First-principles data

PBE+D3(BJ) run on NdOI (P4/nmm), at 4 GPa finished: volumetric strain = -10.46 %
GGA-PBEsol run on Cs2AgBiIBr5 (I4mm), at 4 GPa finished: volumetric strain = -10.72 %
GGA-PBEsol run on SiGe5 (I-4m2), at 4.5 GPa finished: volumetric strain = -5.255 %
GGA-PBEsol run on trigonal Cs3Sb2Cl9 (P321), at 2 GPa finished: volumetric strain = -10.61 %
GGA-PBEsol run on SnZnSc2O6 (P-6m2), at 4 GPa finished: volumetric strain = -2.277 %
GGA-PBE run on GaCuO2 (R3m), at 1.5 GPa finished: volumetric strain = -1.572 %
GGA-PBEsol run on InScO3 (R32), at 4 GPa finished: volumetric strain = -2.144 %
r²SCAN run on AgKBr2 (P-3m1), at 3 GPa finished: volumetric strain = -8.422 %
r²SCAN run on Pt2CuAl6 (P-3m1), at 2 GPa finished: volumetric strain = -1.515 %
GGA-PBE run on PdCo2RuSi8 (P4/mmm), at 2 GPa finished: volumetric strain = -1.263 %
GGA-PBEsol run on BiAuCs2Br6 (P4/mmm), at 2 GPa finished: volumetric strain = -6.386 %
r²SCAN run on Au6Cs4S5 (P31m), at 0.5 GPa finished: volumetric strain = -3.382 %
PBE+D3(BJ) run on AlB2As3 (P-6m2), at 0.5 GPa finished: volumetric strain = -1.167 %
r²SCAN run on NbZrSr2O6 (P4/mmm), at 16 GPa finished: volumetric strain = -7.420 %
GGA-PBEsol run on ordered Ge0.25Si0.75 (P3m1), at 1 GPa finished: volumetric strain = -1.099 %
GGA-PBEsol run on ordered Ni2Ge0.5Si0.5 (P-6m2), at 7.5 GPa finished: volumetric strain = -3.224 %
PBE+D3(BJ) run on Al5InN3As3 (P3m1), at 4 GPa finished: volumetric strain = -4.725 %
r²SCAN run on Ti2LaLiO6 (I-42m), at 6 GPa finished: volumetric strain = -3.233 %
GGA-PBEsol run on ordered W0.4Mo0.6 (R-3m), at 5 GPa finished: volumetric strain = -1.748 %
GGA-PBEsol run on InSc6N7 (R-3m), at 4 GPa finished: volumetric strain = -1.823 %
r²SCAN run on Ga2AsBi (P-4m2), at 1.5 GPa finished: volumetric strain = -2.588 %
GGA-PBEsol run on AlGa2BN4 (P3m1), at 2 GPa finished: volumetric strain = -0.909 %
GGA-PBEsol run on Tl3AsS3 (R3m), at 0.5 GPa finished: volumetric strain = -1.905 %
r²SCAN run on NbBiBa2O6 (P4/mmm), at 10 GPa finished: volumetric strain = -6.572 %
GGA-PBEsol run on VTaN2 (P4/mmm), at 5 GPa finished: volumetric strain = -1.391 %
LDA run on Hf2ZrTiS8 (P-42m), at 5 GPa finished: volumetric strain = -3.963 %
GGA-PBE run on PdAu6AgIn2 (P3m1), at 1 GPa finished: volumetric strain = -1.016 %
GGA-PBE run on ordered Sn0.2Si0.8C (R3m), at 3 GPa finished: volumetric strain = -1.535 %
GGA-PBEsol run on WTiN2 (R-3m), at 8 GPa finished: volumetric strain = -2.199 %
GGA-PBE run on ScAlN2 (P3m1), at 9 GPa finished: volumetric strain = -5.163 %
GGA-PBEsol run on rutile GeO2 (P42/mnm), at 3 GPa finished: volumetric strain = -1.279 %
r²SCAN run on PbZnTe2 (R-3m), at 1 GPa finished: volumetric strain = -1.893 %